DFT results

compound & functional & shortest interatomic distance across the interface [Å] & interfacial dipole [eV] \\
\hline
MgTe2 (100) covered by Au (111) & r²SCAN+rVV10 & 2.66 & 0.43 \\
ScVO4 (101) covered by VIr3 (110) & r²SCAN+rVV10 & 1.89 & 0.67 \\